Calculated properties

Formula; Symmetry; Case; Functional; Remark; Result
Cu2HgSiS4; I-42m; pressurized to 4 GPa; DFT-r2SCAN; -; calculated E_gap 0.85 eV
CoRh3Sb4S4; R3; -; evGW@r2SCAN; -; calculated smallest direct gap 1.621 eV
TiRuCo2Si5; P3m1; -; RPA@r2SCAN; -; enthalpy of formation -0.32 eV/atom
HfTaS2Se2; P-3m1; -; rVV10; without LO-TO splitting; highest optical phonon frequency at Γ 323 cm-1